DFT results

1. rhombohedral LiMn3CrO8 [R3m, No. 160]: r2SCAN+U magnetization M 0.92 μB per atom
2. tetragonal WFeNiIr [I-4m2, No. 119]: DFT-r2SCAN magnetization M 0.67 μB per atom
3. rhombohedral Cs2VW3O12 [R-3m, No. 166]: r2SCAN+U magnetization M 0.06 μB per atom
4. monoclinic Pa2ZrSe6 [C2/m, No. 12]: r2SCAN+rVV10 magnetization M 0.00 μB per atom